First-principles data

Task: estimate the PBEsol ΔSCF on r2SCAN geometries result for F on O's site next to Mg on Ti's site in rutile TiO2 (P42/mnm) (charge -1, atom: Mg with 1 F at 2.01 Å and 5 O at 2.02 to 2.04 Å, part of the defect) (remark: such values missed their lab check, which had only other elements; the frozen core may make Mg's shifts 10 to 20% too large).
Answer: core-level Mg 2p binding-energy shift (relative to Mg on Ti's site at charge -2) 0.16 eV